Task: estimate the PBEsol on HSE06 geometries result for a Ti-for-Ga substitution in ZB GaAs (charge 0, spin 1/2, about D2d symmetry, nucleus: As with 4 Ga at 2.45 to 2.46 Å, 6.18 Å from the atom with the most spin, mean of 4 alike) (remark: a mean over unlike nuclei or directions; another electronic state than HSE06's; the isotropic part lacks core polarization; in a test radical the isotropic part was over 25% off the all-electron value).
Answer: isotropic ⁷⁵As hyperfine coupling a 4.35 MHz and axial ⁷⁵As hyperfine coupling b (A∥ = a + 2b) -0.25 MHz